Calculated properties

Q: What does DFT (r2SCAN) give for one B atom captured by the Pd monovacancy in Pd₂Si (palladium silicide) [P6̄2m] (the lowest of the inequivalent Pd sites, B next to 2 Si and 4 Pd) (remark: not checked against measurements; a site further from the vacancy may bind it more)?
A: The binding energy of interstitial B to the vacancy (positive if they attract, without zero-point energy) is -0.05 eV and the binding energy of interstitial B to the vacancy (positive if they attract, with zero-point energy) is -0.05 eV.

Task: estimate the r2SCAN ΔSCF result for a Zn atom (neighbours O at 1.95, 1.98 and 2.02 Å; H at 1.76 Å; nearest metal Zn at 2.90 Å; 1.76 Å from the defect) at an O vacancy holding two H (charge +2; as one H on metal and a hydroxyl; the missing O was bonded to 4 Zn; nearest metals Zn at 1.9 Å, Zn at 1.9 Å, Zn at 2.1 Å, Zn at 3.2 Å and Zn at 3.4 Å) in amorphous ternary oxide containing indium and zinc in a mole ratio of 1 to 3 (remark: not checked against measurements; a learned potential made the glass; without the cell's charged background, about 0.2 eV higher per unit of positive charge).
Answer: core-level Zn 2p binding-energy shift (relative to its element's mean in the defect-free film) 0.69 eV

Q: What does rev-vdW-DF2//r2SCAN+rVV10 give for the ligand transfer F* + AlCl(CH3)2 → Cl* + AlF(CH3)2, which hands Cl to a top In atom (originally bonded to 3 O and 3 F) on F-terminated bixbyite In₂O₃(111) (3.4 F nm⁻²) (1.78 nm² cell) (remark: not checked against measurements; the reagent may bind far more strongly at the surface's O)?
A: The adsorption energy before reaction (negative if bound) is -2.05 eV.

Q: What does DFT (r2SCAN) give for a Zn atom (bonded to 4 O; 3.53 Å from the defect) at interstitial H (charge -1; as a hydroxyl; nearest metals Ga at 2.3 Å, In at 2.5 Å, Ga at 2.5 Å, In at 2.6 Å and In at 2.9 Å) in a-In–Ga–Zn–O with cation ratio In:Ga:Zn = 3:2:1 (remark: such values missed their lab check; a learned potential made the glass; metals trap two of the electrons, and in HSE06 such forms are almost never as stable as charge +1; includes a lasting rearrangement of the glass)?
A: The quadrupole coupling C_Q of ⁶⁷Zn is -23.2 MHz and the field-gradient asymmetry η is 0.47.

Q: What does RPBE//rev-vdW-DF2 give for dissociation of adsorbed SiH₃N(CH₃)₂ into adsorbed N(CH₃)₂ and SiH₃ on the Si-terminated (112) surface of tetragonal MoSi₂ carrying 6.5 Br atoms per nm² (1.24 nm² cell) (remark: the layer has a lower arrangement that the search missed; the barrier may be too high, as the path starts above the reactants' lowest state; the surface itself rearranges)?
A: The energy of the transition state relative to the gas-phase reactant is 3.65 eV and the energy of the transition state less that on the clean surface, both relative to the gas is 3.46 eV.

Task: estimate the BEEF-vdW on rev-vdW-DF2 geometries result for an ordered monolayer of the amine C12H27N (R-NH2 → RNH2*, R = dodecyl) on bare Au(111) (3.92 molecules per nm², 2 per cell) (remark: not checked against measurements; without the herringbone reconstruction).
Answer: reaction energy per molecule (from the uncoated surface and the gas, negative if favourable) -0.85 eV and work function of the uncoated surface 5.39 eV

Task: estimate the r2SCAN+rVV10 result for the etch step (*Ge)(*GeH)2GeH + NH3(g) → (*GeH)2GeH(NH2) + *GeH (NH3 breaking the Ge-Ge back bond) on hydrogen-terminated germanium (110) with one Ge-H bond per top-layer atom (1.36 nm² cell) (remark: this method missed its lab check on barriers).
Answer: activation barrier (from the adsorbed state) 1.37 eV, transition-state energy (relative to the separated reactants) 1.20 eV, reverse barrier 0.34 eV and overall barrier (largest rise from any state to a later one) 1.37 eV

Q: What does HSE06-D3(BJ)//r2SCAN+rVV10 give for the reaction Al(acnac)2* + F* → AlF(acnac)2(g) (acnac = 4-iminopent-2-en-2-olate) at the added Al atom (originally bonded to 5 F) on α-AlF3(01-12) with one added AlF3 unit (1.92 nm² cell) (remark: not checked against measurements)?
A: The desorption energy of the etch product is 3.45 eV.

Task: estimate the RPBE//rev-vdW-DF2 result for the reaction Cu(hfac)(cod)(g) + 13/2 H2O2(g) → Cu(s) + cyclo[CH2CHCHCH2CHCHCHCH](g) + 5 CO2(g) + 5 H2O(g) + 6 HF(g) (cod: 1,5-cyclooctadiene, hfac: hexafluoroacetylacetonate) (remark: this method missed its lab check, putting depositions too far uphill).
Answer: electronic reaction energy -23.00 eV, reaction free energy with each gas at 1 bar (200 °C) -29.97 eV, reaction free energy with each gas at 1 bar (300 °C) -31.32 eV and reaction free energy with each gas at 1 bar (400 °C) -32.66 eV

Q: What does a mean-field microkinetic model on rev-vdW-DF2 (worse than guessing on published processes) give for thermal ALD of Mo5Si3 on Si-terminated Mo5Si3(110) from MoO2Cl2, then Si2H6 (doses: 10 Pa for 2 s then 100 Pa for 10 s, with 5 s purges) (remark: this model missed its lab check; some by-products' volatility is assumed; saturation is unsure, as dense layers rebuild the surface; no growth of Mo5Si3, with solid SiO2 favoured; that may be false, as this functional puts deposition too far uphill)?
A: The net Mo growth per cycle (100 °C) is 0.00 atoms/nm², the net Si growth per cycle (100 °C) is 0.00 atoms/nm², the net Mo growth per cycle (200 °C) is 0.00 atoms/nm², the net Si growth per cycle (200 °C) is 0.00 atoms/nm², the net Mo growth per cycle (300 °C) is 0.00 atoms/nm² and the net Si growth per cycle (300 °C) is 0.00 atoms/nm².

Task: estimate the DFT (PBEsol) result for tantalum diffusion along the (112̄3)[11̄00] symmetric tilt grain boundary in hexagonal close-packed ruthenium (remark: the same calculation in r2SCAN missed its lab check).
Answer: energy of the substitutional Ta above the most stable state of Ta there 0.00 eV, energy of the pair of substitutional Ta and a vacancy on Ru sites above the most stable state of Ta there 1.62 eV and energy of the Ta interstitial or interstitialcy above the most stable state of Ta there 1.78 eV

Task: estimate the RPBE ΔSCF on r2SCAN+rVV10 geometries result for a surface Pd atom (bonded to 9 Pd, and to C of the adsorbate; 0.1 Å above the adsorbate-free surface's top heavy atom) beside reacted MgCp2 (split into C5H5Mg (on Pd) and C5H5 (on Pd)) on adsorbate-free Pd(111) (coverage 0.95 per nm²) (remark: its lab check passed, but had no case like this; other products may be lower).
Answer: core-level Pd 3d5/2 binding energy (from the Fermi level, calibrated to one measured line) 335.63 eV and core-level Pd 3d5/2 binding-energy shift (relative to the substrate's own line) 0.54 eV